When ZnNa2KH5 (space group Immm) (-1.5% biaxial strain in the (001) plane, other dimensions held) is calculated with WC, the calculated direct gap Eg,dir is 1.794 eV.
When ZnSn3Se4 (space group Amm2) is calculated with vdW-DF2, the cell volume per atom is 31.4 Å^3/atom.
We ran HSE on Au4Ti (space group I4/m) and found that its density of states N(E) averaged over approximately EF ± 0.4 eV is 0.478 states/eV per atom.
When Al2CaC2 (space group P-3m1) is calculated with GGA-PBEsol, the directional harmonic mean hole mass ⟨1/mh*⟩⁻¹ is 0.467 m₀, the G_VRH is 112.4 GPa, the Young's modulus (Voigt–Reuss–Hill average) is 261.8 GPa, the C11 is 305.4 GPa and the C12 is 63.91 GPa.
When GaAuSe2 (space group P4_2/m) (+1% biaxial strain in the (110) plane) is calculated with GGA-PBEsol, the E_strained − E_unstrained is 0.600 meV atom⁻¹ and the mean in-plane stress (negative in compression) is 0.327 GPa.
We ran r²SCAN on HgCdSeTe (space group Pm) and found that its frequency of the lowest Γ-point optical mode (negative values denote imaginary frequencies) is 17.62 1/cm.
We ran GGA-PBEsol on aluminum arsenide (+3% uniaxial strain along [110], other dimensions held) and found that its E_strained − E_unstrained is 8.128 meV atom⁻¹ and its uniaxial stress (tension positive) is 3.713 GPa.
We ran HSE on Zr2N (space group I4_1/amd) (+4.5% biaxial strain in the (001) plane) and found that its frequency of the lowest Γ-point optical mode (negative values denote imaginary frequencies) is 162.9 1/cm.